Calculated properties

Compound, Space group, System, Theory, Result
Sb₂SSeTe, -, "two-dimensional (2D) nanosheet, two layers, parallel, Te over Sb", PBE+D3(BJ), length of lattice vector a 4.041 Å; average nearest-neighbor distance ⟨dNN⟩ 2.854 Å; vertical distance between the top and bottom atoms 16.64 Å; interlayer separation d (center to center) 9.779 Å
trigonal MoVS₂Se₂, #156, -, rev-vdW-DF2, length of lattice vector a 3.237 Å; lattice constant c 12.42 Å; ρ_calc 5.434 g/cm3; average nearest-neighbor distance ⟨dNN⟩ 2.425 Å; mean separation ⟨d⟩ between sulfur and its 3 closest neighbors 2.379 Å
ordered In₀.₅Ga₀.₅S₀.₅Se₀.₅, -, "two-dimensional (2D) nanosheet, two layers, parallel, S over a hollow", PBE+D3(BJ), length of lattice vector a 3.820 Å; average nearest-neighbor distance ⟨dNN⟩ 2.508 Å; vertical distance between the top and bottom atoms 13.04 Å; interlayer separation d (center to center) 8.023 Å
VTe₂, -, "two-dimensional (2D) nanosheet, two layers, turned 180°, Te over Te", rev-vdW-DF2, length of lattice vector a 3.574 Å; average nearest-neighbor distance ⟨dNN⟩ 2.707 Å; vertical distance between the top and bottom atoms 11.05 Å; interlayer separation d (center to center) 7.540 Å